* W2SeS3 in P3m1, trigonal: r²SCAN+rVV10 lattice thermal conductivity along the most conductive direction at 300 K (BTE, r2SCAN) 130.09 W/m-K
* HfSnS3 in Pnma: r²SCAN+rVV10 lattice thermal conductivity along the most conductive direction at 300 K (BTE, r2SCAN) 4.55 W/m-K
* Ag2GaAlS4 in I-4: r²SCAN lattice thermal conductivity along the most conductive direction at 300 K (BTE, r2SCAN) 1.04 W/m-K
* VK2S2F in P2/m, monoclinic, temperature: 300: r²SCAN (remark: without scattering by spins) lattice thermal conductivity along the most conductive direction at 300 K (BTE, r2SCAN) 1.57 W/m-K, isotopically pure average lattice thermal conductivity at 300 K (r2SCAN, BTE) 0.79 W/m-K, a-axis lattice thermal conductivity at 300 K (r2SCAN, phonon BTE) 0.38 W/m-K, κ_lat,b (300 K, BTE, r2SCAN) 1.57 W/m-K, c-axis κ_lat at 300 K from first-principles Boltzmann transport (r²SCAN) 0.41 W/m-K
* Sc4Zr3O12 in P-1: r²SCAN lattice thermal conductivity along the most conductive direction at 300 K (BTE, r2SCAN) 4.69 W/m-K
* Ba2TeCl2 in P-3m1, trigonal: r²SCAN lattice thermal conductivity along the most conductive direction at 300 K (BTE, r2SCAN) 2.73 W/m-K
* half-Heusler TiPtGe in F-43m: r²SCAN+rVV10 lattice thermal conductivity along the most conductive direction at 300 K (BTE, r2SCAN) 28.87 W/m-K
* CdLaAsO in P4/nmm, tetragonal: r²SCAN lattice thermal conductivity along the most conductive direction at 300 K (BTE, r2SCAN) 4.52 W/m-K
* Ta3NaO8 in P21/c, monoclinic: r²SCAN lattice thermal conductivity along the most conductive direction at 300 K (BTE, r2SCAN) 4.96 W/m-K
* Sc2GeI2 in R-3m, rhombohedral: r²SCAN+rVV10 lattice thermal conductivity along the most conductive direction at 300 K (BTE, r2SCAN) 8.07 W/m-K
* TiGeO4 in Cmmm, orthorhombic: r²SCAN lattice thermal conductivity along the most conductive direction at 300 K (BTE, r2SCAN) 27.61 W/m-K
* In3ScS6 in R3, rhombohedral: r²SCAN lattice thermal conductivity along the most conductive direction at 300 K (BTE, r2SCAN) 3.11 W/m-K
* ilmenite BiNaO3: r²SCAN+rVV10 lattice thermal conductivity along the most conductive direction at 300 K (BTE, r2SCAN) 6.98 W/m-K
* stannite Cu2ZnGeS4 in I-42m: r²SCAN lattice thermal conductivity along the most conductive direction at 300 K (BTE, r2SCAN) 9.76 W/m-K, κ_L(isotopically pure)/κ_L(natural) − 1 (r2SCAN, 300 K) 1.15 %
* Ag2InAlSe4 in I-4, temperature: 300: r²SCAN lattice thermal conductivity along the most conductive direction at 300 K (BTE, r2SCAN) 0.70 W/m-K, isotopically pure average lattice thermal conductivity at 300 K (r2SCAN, BTE) 0.66 W/m-K, Γ_4ph/Γ_total of heat-carrying phonons at 300 K (r2SCAN, BTE) 33.9 %, thermal-conductivity-weighted median phonon mean free path at 300 K from r2SCAN BTE calculations 19.6 nm, a-axis lattice thermal conductivity at 300 K (r2SCAN, phonon BTE) 0.70 W/m-K, κ_lat,b (300 K, BTE, r2SCAN) 0.70 W/m-K
* Zn5TeSe4 in I-4m2, tetragonal: r²SCAN+rVV10 lattice thermal conductivity along the most conductive direction at 300 K (BTE, r2SCAN) 12.95 W/m-K
* Bi4In2S9 in P-3c1: r²SCAN+rVV10 lattice thermal conductivity along the most conductive direction at 300 K (BTE, r2SCAN) 1.44 W/m-K
* Zn4SeS3 in P-43m, cubic: r²SCAN+rVV10 lattice thermal conductivity along the most conductive direction at 300 K (BTE, r2SCAN) 21.72 W/m-K, gain in phonon thermal conductivity at 300 K on removing isotope scattering (r2SCAN with a dispersion correction) 6.3 %
* Mg2TeSe in R3m, rhombohedral: r²SCAN+rVV10 lattice thermal conductivity along the most conductive direction at 300 K (BTE, r2SCAN) 13.10 W/m-K
* Mg3CdS4 in P-43m: r²SCAN lattice thermal conductivity along the most conductive direction at 300 K (BTE, r2SCAN) 12.86 W/m-K
* ZnMg3O4 in Pmn21, orthorhombic: r²SCAN lattice thermal conductivity along the most conductive direction at 300 K (BTE, r2SCAN) 35.85 W/m-K
* CdLiBO3 in P-1, triclinic: r²SCAN lattice thermal conductivity along the most conductive direction at 300 K (BTE, r2SCAN) 7.72 W/m-K, κ_L(isotopically pure)/κ_L(natural) − 1 (r2SCAN, 300 K) 2.34 %
* GaMgAgTe3 in Cm, monoclinic: r²SCAN lattice thermal conductivity along the most conductive direction at 300 K (BTE, r2SCAN) 2.69 W/m-K
* antiperovskite Ca3SnO in Pm-3m: r²SCAN lattice thermal conductivity along the most conductive direction at 300 K (BTE, r2SCAN) 6.95 W/m-K